Calculated properties

Task: estimate the PBEsol on HSE06 bands + spin-orbit coupling result for Zn2SeTe in P-4m2, tetragonal (uniaxial strain ∥ [001]: +1%).
Answer: isotropically averaged electron mobility μ_e at room temperature 802.0 cm2/V·s, longitudinal electron mobility (parallel to stress, 300 K) 852.4 cm2/V·s, average electron mobility perpendicular to the stress at room temperature 776.8 cm2/V·s, orientation-averaged mobility of holes at room temperature 151.0 cm2/V·s, 300 K mobility of holes in the loading direction 100.6 cm2/V·s and average μ_h normal to the stress axis at room temperature 176.1 cm2/V·s